We ran DFT (PBE) on IrCu₆Al (space group #166) (biaxial ε∥ = -1%, (0001) plane) and found that its electronic DOS in a window of about ±0.2 eV centered on the Fermi energy is 0.508 states/eV per atom. We ran DFT (PBEsol) on L12 Ni₃Si (remark: doubtful) and found that its electronic DOS in a window of about ±0.2 eV centered on the Fermi energy is 0.448 states/eV per atom.